| Crystal | System | Theory | Remark | Change in apparent activation energy relative to the clean surface, both measured from the gas phase [eV] |
|---|---|---|---|---|
| reaction Ru(Me-amd)2(CO)2* → Ru(Me-amd)2(CO)* + CO* on Ru(0001) precovered with 7.5 O per nm² | 1.59 nm² cell, Me-amd: N,N'-dimethylacetamidinate | optB88-vdW//rev-vdW-DF2 | the same calculation in rev-vdW-DF2 missed its lab check on clean surfaces' barriers; the barrier may be far too high, as the path may not begin at the reactant's lowest pose; the clean surface was searched harder than the layer | 1.68 |
| dissociation of adsorbed Rh(hfac)(CO)2 into adsorbed Rh(CF3C(O)CC(CF3)O)(CO)2 and adsorbed H on Rh(211) carrying 5.6 preadsorbed O atoms per nm² | 1.78 nm² cell, hfac: hexafluoroacetylacetonate | RPBE//rev-vdW-DF2 | it binds differently on the clean surface | 2.08 |